First-principles data

Compound; Symmetry; Method; Bulk modulus [GPa]
Zr3O; R32, No. 155; DFT-r2SCAN; 141
Ni2Ir3Zn3; P4/mmm, No. 123; DFT-r2SCAN; 220
Sr3BiAs3; P213, No. 198; r2SCAN+rVV10; 39
Ti3VCo2O; Fd-3m; DFT-PBEsol; 214
CaGdAlO4 (calcium gadolinium aluminate); Cmcm, No. 63; DFT-r2SCAN; 177
CsCuWTe4; I-4, No. 82; r2SCAN+rVV10; 19
HfPd3; I4/mmm, No. 139; DFT-r2SCAN; 190
Ag13Zn2; P-1, No. 2; DFT-r2SCAN; 99